{"compound": "Ag₂AsOF₅", "space_group": "#44", "method": "mBJ", "conduction-band effective mass [m0]": 0.98}